Calculated properties

According to rev-vdW-DF2, W2TaSnS8 (P-6m2, no. 187) has a D(E) averaged from about 0.4 eV below to about 0.4 eV above EF of 0.242 states/eV per atom. At the PBE level, tungsten dioxide (P42/mnm, no. 136) (at the lattice parameters of MnO2) shows a D(E) averaged from about 0.4 eV below to about 0.4 eV above EF of 0.483 states/eV per atom. At the PBEsol level, Hf2S2SeTe (Pm, no. 6) (uniaxial [010] strain of -0.5%) (remark: doubtful: the average over energy may be far from the value at the Fermi level itself, and can even change the other way) shows a D(E) averaged from about 0.4 eV below to about 0.4 eV above EF of 0.338 states/eV per atom. At the PBEsol level, iron (I4/mmm, no. 139) (-1% (100) biaxial strain) shows a D(E) averaged from about 0.4 eV below to about 0.4 eV above EF of 1.291 states/eV per atom and a highest spin magnetic moment among all atomic sites of 1.397 μ_B. In the lab, unstrained Fe (γ (fcc), Fm-3m) shows an ordered moment of 0.7 μB (for Fe, approximate, metastable γ-Fe at low temperature). At the LDA level, Sn3Ta3C4Ge2 (P3m1) shows a D(E) averaged from about 0.4 eV below to about 0.4 eV above EF of 0.461 states/eV per atom. At the PBEsol level, SrEu (Cmmm, no. 65) (+3% [010]/[001] shear strain) shows a D(E) averaged from about 0.4 eV below to about 0.4 eV above EF of 2.195 states/eV per atom, a highest spin magnetic moment among all atomic sites of 7.115 μ_B, a ΔE vs. the undeformed cell of 0.240 meV atom⁻¹ and a τ_shear of 0.061 GPa. According to RPBE, Zr2CO (R-3m) has a D(E) averaged from about 0.4 eV below to about 0.4 eV above EF of 0.317 states/eV per atom. According to PBE, Pt3Pd4NiSi8 (Pm, no. 6) (12 GPa) has a D(E) averaged from about 0.4 eV below to about 0.4 eV above EF of 0.243 states/eV per atom. According to r2SCAN, Ta5NbC3N3 (Imm2, no. 44) has a D(E) averaged from about 0.4 eV below to about 0.4 eV above EF of 0.295 states/eV per atom. According to LDA, Ag2CuIn (P3m1, no. 156) (2 GPa) has a D(E) averaged from about 0.4 eV below to about 0.4 eV above EF of 0.303 states/eV per atom. At the r2SCAN level, V2TaTiC4 (P2/c, no. 13) (-0.75% (100) biaxial strain) shows a D(E) averaged from about 0.4 eV below to about 0.4 eV above EF of 0.397 states/eV per atom, a ΔE vs. the undeformed cell of 2.273 meV atom⁻¹ and a mean biaxial stress (tension positive) of -5.027 GPa. According to PBEsol, VMnFe4 (P-6m2) (remark: doubtful: the average over energy may be far from the value at the Fermi level itself, and can even change the other way) has a D(E) averaged from about 0.4 eV below to about 0.4 eV above EF of 1.394 states/eV per atom. At the LAK level, TiIr2NbO8 (Imm2, no. 44) (remark: doubtful) shows a D(E) averaged from about 0.4 eV below to about 0.4 eV above EF of 0.319 states/eV per atom. At the LDA level, HfTiSiGe (Pmma, no. 51) shows a D(E) averaged from about 0.4 eV below to about 0.4 eV above EF of 0.591 states/eV per atom. At the SCAN level, V13Co3 (P4/mmm) shows a D(E) averaged from about 0.4 eV below to about 0.4 eV above EF of 0.970 states/eV per atom. At the PBEsol level, Cu8SbAs3 (Amm2, no. 38) (-0.5% (010) biaxial strain) shows a D(E) averaged from about 0.4 eV below to about 0.4 eV above EF of 0.310 states/eV per atom. At the PBE level, delta-molybdenum mononitride (P63mc, no. 186) shows a D(E) averaged from about 0.4 eV below to about 0.4 eV above EF of 0.410 states/eV per atom. According to PBEsol, TiV3O8 (P2/m) (-2.25% biaxial strain in the (001) plane) has a D(E) averaged from about 0.4 eV below to about 0.4 eV above EF of 0.438 states/eV per atom, a spin polarisation of the electronic states near the Fermi level of 66.86 %, a highest spin magnetic moment among all atomic sites of 1.094 μ_B, a ΔE vs. the undeformed cell of 9.872 meV atom⁻¹ and a mean biaxial stress (tension positive) of -6.858 GPa. At the r2SCAN level, W3TaGeSi7 (Cm, no. 8) shows a D(E) averaged from about 0.4 eV below to about 0.4 eV above EF of 0.198 states/eV per atom. At the vdW-DF2 level, Mo5B2Si (I4/mcm, no. 140) (7.5 GPa) shows a D(E) averaged from about 0.4 eV below to about 0.4 eV above EF of 0.623 states/eV per atom. At the PBEsol level, cubic barium ruthenate shows a D(E) averaged from about 0.4 eV below to about 0.4 eV above EF of 0.645 states/eV per atom, a spin polarisation of the electronic states near the Fermi level of 0.45 % and a highest spin magnetic moment among all atomic sites of 0.760 μ_B. According to PBEsol, CoNi3Si8 (Pmmm, no. 47) (-1.5% (001) biaxial strain) has a D(E) averaged from about 0.4 eV below to about 0.4 eV above EF of 0.185 states/eV per atom, a ΔE vs. the undeformed cell of 6.174 meV atom⁻¹ and a mean biaxial stress (tension positive) of -5.317 GPa. According to PBEsol, Au4CuAgSn6 (P3m1) (+1.5% uniaxial strain along [0001]) has a D(E) averaged from about 0.4 eV below to about 0.4 eV above EF of 0.346 states/eV per atom and an axial stress under uniaxial loading (tensile positive) of 1.853 GPa. According to PBE, cobalt(II) orthosilicate (Fd-3m, no. 227) (+2% axial strain along [001] at fixed cross-section) has a D(E) averaged from about 0.4 eV below to about 0.4 eV above EF of 0.607 states/eV per atom, a spin polarisation of the electronic states near the Fermi level of -98.20 %, a highest spin magnetic moment among all atomic sites of 2.596 μ_B, a ΔE vs. the undeformed cell of 3.262 meV atom⁻¹ and an axial stress under uniaxial loading (tensile positive) of 5.601 GPa. When unstrained Co2SiO4 (Pnma) is measured, the ordered moment is 3.9 μB (for Co, 4.2 K, Co1 (4a) site, neutron diffraction). According to LDA, ReMn2Cu3Al6 (C2/m) (+4.5% uniaxial strain along [001]) has a D(E) averaged from about 0.4 eV below to about 0.4 eV above EF of 0.528 states/eV per atom, a spin polarisation of the electronic states near the Fermi level of -17.85 % and a highest spin magnetic moment among all atomic sites of 2.402 μ_B. According to r2SCAN, TiMo2SnSe8 (C2/m, no. 12) has a D(E) averaged from about 0.4 eV below to about 0.4 eV above EF of 0.513 states/eV per atom. At the PW91 level, Ta3NbS10 (P4mm, no. 99) (4 GPa) shows a D(E) averaged from about 0.4 eV below to about 0.4 eV above EF of 0.406 states/eV per atom. At the PW91 level, WMoB4 (R-3m) shows a D(E) averaged from about 0.4 eV below to about 0.4 eV above EF of 0.284 states/eV per atom. At the PBE level, HfTa5N6 (P-6m2, no. 187) shows a D(E) averaged from about 0.4 eV below to about 0.4 eV above EF of 0.211 states/eV per atom. At the r2SCAN level, SnSeClI (Cm, no. 8) shows a D(E) averaged from about 0.4 eV below to about 0.4 eV above EF of 0.208 states/eV per atom. According to PBE, ScY2Zn8In (Pmm2, no. 25) has a D(E) averaged from about 0.4 eV below to about 0.4 eV above EF of 0.578 states/eV per atom. At the PBEsol level, Nb3WO8 (Immm, no. 71) (5 GPa) shows a D(E) averaged from about 0.4 eV below to about 0.4 eV above EF of 0.447 states/eV per atom.